Computed values

VI3 (space group P63/mcm) by r²SCAN+U+rVV10 => shear modulus G 7 GPa, Young's modulus 19 GPa
MnSb2Se5 (space group P63/mmc) by r²SCAN+rVV10 => ρ_calc 5.62 g/cc, formation energy with respect to competing phases 98 meV per atom, cohesive energy per atom 3.16 eV atom⁻¹, density of states at the Fermi level 0.02 per eV per atom
rhombohedral Cr7Lu2N9 (space group R-3, rhombohedral) by r²SCAN, quasi-harmonic to first order => mean linear thermal expansion coefficient at room temperature from r2SCAN 6.2 ppm/°C, average linear thermal expansion coefficient from 300 to 1000 K calculated with r2SCAN 7.6 ppm/°C, average Grüneisen parameter at room temperature (r2SCAN) 1.39, α_V B_T (300 K, r²SCAN) 4.37 MPa/K
monoclinic RhNiSe4 (space group P2/m, monoclinic) by DFT (r2SCAN) => volume 19 Å³ per atom
RuV2O6 (space group P21) by r²SCAN+U => total magnetic moment per atom 0.0 μ_B/atom
CoCuO2 delafossite by hybrid DFT (HSE06) => total magnetic moment per atom 0.0 μ_B/atom
MnFeSi (space group Pnma), (210) surface by DFT (r2SCAN) => vacuum work function 4.8 eV
DyCrGeO5 (space group Pbam) by r²SCAN+U => volume 11 Å³ per atom
monoclinic BaNaBO3 (space group C2/m, monoclinic) by hybrid DFT (HSE06) => theoretical E_g 5.5 eV
monoclinic GeSi3 (space group C2/m, monoclinic) by DFT (r2SCAN) => volume 21 Å³ per atom
monoclinic hafnium molybdate (space group C2/c, monoclinic) by r²SCAN+rVV10 => formation enthalpy -2.5 eV atom⁻¹
ScIrSbTe5 (space group C2/m) by r²SCAN+rVV10 => formation enthalpy -0.6 eV atom⁻¹
trigonal VTi2Sc5NaN9 (space group P3m1, trigonal), double counting: fixed, bands: r2scan, kelvin: 600 by r²SCAN+DMFT at 600 K with a fixed double counting, paramagnetic => paramagnetic DMFT band gap 0.0 eV, largest long-lived local moment along one axis in paramagnetic DMFT 0.59 μB, largest instantaneous local magnetic moment along one axis from DMFT 1.84 μB
cubic FeMn3Nb12 (space group Fm-3, cubic), double counting: fixed, bands: r2scan, kelvin: 600 by r²SCAN+DMFT at 600 K with a fixed double counting => DMFT magnetic-ion character of the band-edge states (lesser of the two edge values, 0 if there is no gap or a broad band defines it) 0.00 %
orthorhombic Co2Sr3O6 (space group Ccce, orthorhombic) by r²SCAN+U => bulk modulus B 110 GPa
monoclinic ScCoCu2O5 (space group Cc, monoclinic) by r²SCAN+U => formation enthalpy -1.7 eV atom⁻¹
orthorhombic PdRhGe (space group Pnma, orthorhombic), NM calculation by DFT (r2SCAN) => volume 14 Å³ per atom
rhombohedral Ni3Yb (space group R-3m, rhombohedral) by DFT (r2SCAN) (remark: the magnetic order is undecided) => total magnetic moment per atom 0.3 μ_B/atom; vs experimental value: saturation moment per atom 0.5 μB
strontianite (strontium carbonate) by DFT (r2SCAN) => bulk modulus B 65 GPa; vs experimental value: bulk modulus 58 GPa (strontianite, isothermal, pressure derivative assumed 4, DAC compression)
rhombohedral AuMnSr2Te2F3 (space group R-3m, rhombohedral) by r²SCAN+rVV10 => volume 22 Å³ per atom
monoclinic HfInZnN3 (space group P2_1, monoclinic) by r²SCAN+rVV10 => formation enthalpy -0.8 eV atom⁻¹
tetragonal ScS2 (space group P4_2/nmc, tetragonal) by r²SCAN+rVV10 => volume 20 Å³ per atom
tetragonal Mo2SiO5 (space group I4_1/amd, tetragonal) by DFT (r2SCAN) => theoretical direct band gap 1.47 eV
hexagonal BeTaB (space group P-6m2, hexagonal) by DFT (r2SCAN) => total magnetic moment per atom 0.0 μ_B/atom
monoclinic GaGeBi2 (space group Pm, monoclinic) by r²SCAN+rVV10 => ρ_calc 7.62 g/cc, formation energy with respect to competing phases 49 meV per atom, cohesive energy per atom 3.00 eV atom⁻¹, density of states at the Fermi level 0.10 per eV per atom
tetragonal CoLiTe (space group P4/nmm, tetragonal) by DFT (r2SCAN) => formation enthalpy -0.4 eV atom⁻¹
BCN (space group R-3m) by DFT (r2SCAN) => formation enthalpy -0.9 eV atom⁻¹
tetragonal Zn2TeS (space group P-4m2, tetragonal) by r²SCAN+rVV10 => theoretical E_g 1.2 eV; vs experimental value: ZnS0.5Te0.5 (alloy): band gap 2.36 eV
monoclinic Ta5F (space group P2/c, monoclinic), NM calculation by DFT (r2SCAN) => ρ_calc 14.96 g/cc, cohesive energy per atom 7.38 eV atom⁻¹, density of states at the Fermi level 0.911 per eV per atom
triclinic yttrium metaborate (space group P-1, triclinic) by hybrid DFT (HSE06) => theoretical E_g 7.5 eV
hexagonal Cu4Ni6LaCa (space group P6/mmm, hexagonal) by DFT (PBEsol) => volume 14 Å³ per atom
orthorhombic Ir5Fe (space group Cmmm, orthorhombic) by DFT (r2SCAN) => ρ_calc 20.22 g/cc, formation energy with respect to competing phases 22 meV per atom, cohesive energy per atom 6.78 eV atom⁻¹, density of states at the Fermi level 0.77 per eV per atom